HSE06 hybrid DFT gives the (C_{O}–Cu_{i}) defect complex in low quartz (silica) (charge 0, spin 1/2, about C1 symmetry, nucleus: O with 2 Si at 1.61 to 1.63 Å, 3.71 Å from the atom with the most spin) a principal component of A(¹⁷O) with the smallest absolute value of -3.74 MHz, a ¹⁷O principal hyperfine coupling constant (middle by magnitude) of -3.77 MHz, a ¹⁷O A-tensor eigenvalue of largest magnitude of -6.27 MHz and a core contribution to the ¹⁷O Fermi contact term of 0.46 MHz.
HSE06 hybrid DFT predicts that Au_{i} in monoclinic hafnium oxide in P21/c (charge 0, spin 1/2, about C1 symmetry, nucleus: O with 4 Hf at 2.13 to 2.33 Å, 2.95 Å from the atom with the most spin) (remark: this charge is never the stable one) has a principal component of A(¹⁷O) with the smallest absolute value of -7.46 MHz, a ¹⁷O principal hyperfine coupling constant (middle by magnitude) of -7.55 MHz, a ¹⁷O A-tensor eigenvalue of largest magnitude of -22.7 MHz and a core contribution to the ¹⁷O Fermi contact term of 3.89 MHz.